First-principles data

When a Ti atom (bonded to 3 N at 2.08 to 2.11 Å; in the electrode's outer plane) in a stack of MIM structure with a monoclinic HfO₂(001) dielectric and TiN(111) electrodes is calculated with r2SCAN meta-GGA (remark: one small model of the interface), the ground-state QTAIM charge of Ti is 1.20 e.
When ferroelectric Pca21-phase Hf₀.₇₅Zr₀.₂₅O₂ with uncompensated V_O (4.69% of O sites) (0 GPa, Hf₂₄Zr₈O₆₁ quasirandom supercell, single configuration, single domain, 1-axis on the long axis, 3-axis on the polarization vector as defined from cubic fluorite) is calculated with DFT-LDA (remark: not checked against measurements), the e33 is -1.88 C/m², the e31 is -0.97 C/m², the e32 is -1.36 C/m², the e15 is -0.11 C/m² and the e24 is 0.71 C/m².
When the band of the bend of OH bonded to Ge (4 modes per cell) on Ge(100)-(2×1), with one OH and one H on each dimer, and every OH on the same side of the row (1.3 nm² cell) is calculated with rev-vdW-DF2, the intensity-weighted band center in the harmonic approximation is 922 cm^-1.
We ran ωB97M-V/C-PCM//B3LYP-D4 on F⁻-promoted Si–O bond hydrolysis of the SiO₂ cluster model Si(OSiH₃)₂(OH)-OSiH₃ in water (with 3 extra explicit water molecules and 1 M etchant, via an associative route) (remark: this method missed its lab check) and found that its largest free energy barrier at 25 °C measured from the reactants or any preceding minimum is 63.0 kJ mol⁻¹ and its log10 of the per-bond transition state theory rate in s⁻¹ at 25 °C in 1 M etchant is 1.8.
We ran r2SCAN meta-GGA on SiGe (F-43m) with 6.25% of the Si atoms replaced by Tl (1.5×10²¹ cm⁻³) (chemically ordered alloy, periodic neutral impurities, r2SCAN lattice of the undoped host, spin-orbit coupling neglected) (remark: not checked against measurements) and found that its VBM position above EF in the charged, jellium-compensated undoped cell with the same hole count is 0.448 eV.
We ran CCSD(T)//ωB97X-D3(BJ) on the gas-phase dissociative electron attachment e⁻ + MePO3H2 → CH3P(O)OH + OH⁻ (parent molecule: methylphosphonic acid) (remark: not checked against measurements) and found that its minimum energy thermochemically required for the reaction at 0 K is 3.37 eV.
When antipolar orthorhombic (Pbca) HfO2 with Ba on 3.12% of the cation sites and compensating vacancies on 1.56% of the O sites (clamped to the polar phase's (111) plane at -2% biaxial strain, in its own lowest orientation, one quasi-random Hf31BaO63 cell) is calculated with HSE06 on r2SCAN+rVV10 geometries (remark: not checked against measurements), the calculated bandgap energy (counting any defect levels) is 5.79 eV.
When an O atom (bonded to 2 In, 1 Ga and 1 Zn; 3.52 Å from the defect) at interstitial H (charge -1; as H on metal; nearest metals In at 1.9 Å, In at 2.0 Å, Ga at 2.7 Å, Ga at 2.8 Å and Zn at 3.0 Å) in amorphous InGaZnO4 (cooled at 3 K/ps) is calculated with HSE06 on r2SCAN geometries (remark: such values missed their lab check; a learned potential made the glass; usually not the lowest form at this charge), the C_Q (e²qQ/h) of ¹⁷O is -1.89 MHz.
We ran HSE06-D3(BJ) on r2SCAN+rVV10 geometries on a single H₂ molecule on a pristine freestanding hexagonal SiO₂ bilayer (remark: r2SCAN+rVV10 missed its lab check on the few such cases measured) and found that its physisorption energy (negative if bound) is -0.062 eV and its energy at the in-pore minimum relative to the free gas is -0.093 eV.
When the reaction [C2H3O2]* + MoO2Cl2 → Cl* + [C2H3O2]MoO2Cl at a full inhibitor layer of acetic acid (bound by AcOH + NH2* → C2H3O2* + NH3; 4.3 per nm²) on amorphous Si3N4 with 4.3 NH2 and 4.3 NH per nm² (1.16 nm² cell) is calculated with HSE06-D3(BJ)//r2SCAN+rVV10 (remark: not checked against measurements; its edge-sharing tetrahedra may be unusually reactive; one patch of a glass that a learned potential made; the slab has a lower form), the reaction energy between isolated reactants and isolated products is 0.42 eV.
We ran RPBE ΔSCF on r2SCAN+rVV10 geometries on a surface Co atom (bonded to 9 Co, and to O of the adsorbate; 0.1 Å above the adsorbate-free surface's top heavy atom; one of 2 alike) beside intact adsorbed acetic acid on bare (0001)-oriented cobalt surface (1.19 nm⁻² coverage) (remark: about the mean of a spin-split line) and found that its Co 2p3/2 CLS relative to the substrate component is -0.24 eV.
When N_int in a W/o-Hf₀.₅Zr₀.₅O₂/W capacitor with (001)-oriented electrodes (d = 1.5 Å from the electrode's outermost plane, interface 1, 7.5×10¹³ cm^-2) is calculated with HSE06 hybrid DFT (remark: one site in one model), the ΔN_Bader of the electrode due to the defect (positive for electrons gained) is -1.27 and the QTAIM atomic charge of N is -1.67 e.
We ran B3LYP-D4/C-PCM with 12 explicit outer waters on [Ru(C₆H₅O)(H₂O)₅]2+ (solvent: water) (octahedral, doublet, ligand bound by 1 phenolic O; ligand, in any protonation state: phenolate) and found that its mean bond length from Ru to the ligand's phenolic O is 1.984 Å, its average Ru–Ow bond distance is 2.073 Å, its number of hydrogen bonds donated to outer-sphere water molecules is 9 and its no. of H-bonds accepted from outer H₂O is 2.
We ran r2SCAN meta-GGA on a defect pair of substitutional nitrogen and carbon in an interstitial position in diamond cubic Si (charge -1, C1 symmetry, local vibrational mode: the 5th highest of 5) and found that its harmonic isotope shift ν(¹³C) − ν(¹²C) for substitution of the defect C atom is -16.8 cm^-1 and its ²⁸Si→³⁰Si isotope shift of the harmonic frequency for one Si atom 2.00 Å from the defect's C is -2.1 cm^-1.
When the (010) surface of PtSi (space group Pnma) (axes: 5.7 × 3.6 × 6.0 Å) is calculated with r2SCAN+rVV10//rev-vdW-DF2 (remark: not checked against measurements), the E_surf is 1.84 J m⁻².
When an H atom (of a hydroxyl; nearest O at 1.017 and 1.51 Å; its O has Zn at 1.94 Å (which has 5 O), In at 2.11 Å (5 O)) at interstitial H (charge +1; as a hydroxyl; nearest metals Zn at 2.3 Å, In at 2.4 Å, Ga at 2.5 Å, Zn at 2.7 Å and In at 3.0 Å) in a-InGaZnO (In:Ga:Zn = 4:2:3) is calculated with r2SCAN meta-GGA (remark: such values missed their lab check, which had only other elements; a learned potential made the glass; includes a lasting rearrangement of the glass), the ²H quadrupole coupling C_Q (eQV_zz/h) is 0.152 MHz and the quadrupole asymmetry parameter η is 0.15.
When the Σ89 (13 3 0)[001] symmetric tilt grain boundary in bcc Mo is calculated with DFT (PBEsol) (remark: the same calculation in r2SCAN missed its lab check), the specific grain boundary energy is 2.049 J m⁻².
When a 6-atom W cluster on bare α-MoO3(010) (lowest form found, unreacted with the surface) is calculated with HSE06+D3(BJ)//r2SCAN+rVV10 (remark: the same calculation in r2SCAN+rVV10 missed its lab check; an atom lies within the surface; rests on an intact structure that is metastable against reacting with the surface; the program warned about an electronic state), the E_bind per atom, free-atom reference (positive = stable) is 6.58 eV.
When the gas-phase reaction Ge(NMe2)4 + H2S → Ge(NMe2)3(SH) + HNMe2 is calculated with ωB97M(2)//PBE0-D3(BJ) (remark: not checked against measurements), the ΔH(298 K) of reaction is -30.9 kJ mol⁻¹.
When one added water molecule (whole or as two hydroxyls) in amorphous In-Zn oxide (In:Zn = 1:5) (at a site beside a void where it rests at charge 0 as two hydroxyls, with O bonded to Zn at 2.05 Å, Zn at 2.06 Å, Zn at 2.21 Å, and O bonded to Zn at 1.95 Å, Zn at 2.01 Å, Zn at 2.05 Å) is calculated with r2SCAN meta-GGA (remark: a learned potential made the glass; not checked against measurements, and a related check on crystals missed; one site in one model; includes a lasting rearrangement of the glass), the total energy of the two-hydroxyl configuration minus that of the molecular configuration is -0.75 eV.
When the reaction Hf(NMe2)4 → C8H23HfN4* + H* (by C-H scission; Hf(NMe2)4 = tetrakis(dimethylamido)hafnium) at a full inhibitor layer of ethanol (bound by EtOH → C2H5O* + ½ H2; 4.2 per nm²), less one molecule per cell, on Pt (111), bare (surface cell area 1.67 nm²) is calculated with optB88-vdW//r2SCAN+rVV10 (remark: not checked against measurements; from a constrained structure, not a true saddle), the ETS − E(separated reactants) is -1.72 eV and the increase in TS energy caused by the inhibitor, relative to the uninhibited surface, each at its best site is 1.19 eV.
When Ge on Rh's site next to a vacancy of Rh in Rh (space group Fm-3m) (in the lowest form on its migration path) is calculated with r2SCAN meta-GGA (remark: the same calculation in PBEsol missed its lab check), the Ω_rel is -4.5 Å3.
We ran r2SCAN + harmonic transition-state theory on regular O atom near the a-HfO₂/a-InGaZnO₄ interface (6.5 Å into the amorphous InGaZnO4 from interface 2, total charge +1, reaction: O-H → H on another O, sought towards the channel's middle) (remark: one path at one site in one model; only H's modes are counted; no tunnelling; not checked against measurements) and found that its KIE (kH/kD) of the forward reaction at 125 °C is 3.8, its KIE (kH/kD) of the forward reaction at 400 °C is 2.4, its hydrogen-to-deuterium isotope effect on the backward reaction rate at 125 °C is 3.5 and its hydrogen-to-deuterium isotope effect on the backward reaction rate at 400 °C is 2.3.
We ran DFT-LDA on polar orthorhombic (Pca21) Hf0.5Zr0.5O2 with Pb on 6.25% of the cation sites and compensating vacancies on 3.12% of the O sites (stress-free, one quasi-random Hf15Zr15Pb2O62 cell, uniform polarization reversal with oxygen crossing the cation planes, through Pbcm) (remark: not checked against measurements) and found that its ΔEsw (switching barrier) is 127.1 meV per formula unit, its relative energy of the reversed state (initial state = 0, dopants not redistributed) is 1.0 meV per formula unit and its c-axis spontaneous polarization, half the polarization change on switching is 63.1 μC cm⁻².